First-principles data

Ta-Pd-Pt compound Ta₆PdPt in Pm3̄
functional: mBEEF
energy of mixing from Ta3Pt and Ta3Pd in the Pm-3n structure: -3.056 meV/atom